First-principles data

Within DFT-PBE, HfZrO4 in I41md (remark: without LO-TO splitting) is found to have a highest-frequency Γ mode without LO–TO splitting of 757 cm-1.